compound, space group, theory, remark, result
rhombohedral CuSbSeTe, "R-3m, rhombohedral", B3LYP, -, calculated band gap 1.3 eV
trigonal Sn6Ge5C, "P3m1, trigonal", HSE06, doubtful: it includes the strain energy of another functional's geometry, energy of formation 0.4 eV/atom
tetragonal Y4AuHg, "P4/mmm, tetragonal", HSE06, doubtful: it includes the strain energy of another functional's geometry, energy of formation -0.4 eV/atom
monoclinic Ta2RhTe6, "C2/m, monoclinic", rMS-RPBEl, doubtful: it includes the strain energy of another functional's geometry, energy of formation -0.3 eV/atom